First-principles data

Crystal  Case  Theory  Remark  Energy of the transition state relative to the neutral dangling bond alone and HCl in the gas [eV]
Si dangling bond with mixed back-bonding (two O, one Si) near SiO2-covered Si(111)  1.4 Å into the amorphous SiO2 from interface 1, total charge 0, reaction: Si• + HCl → Si-Cl + H  HSE  one path at one site in one model; the released atom ends up bonded, not free; an end point may not be fully relaxed; more than one step, with one saddle converged; not checked against measurements  0.81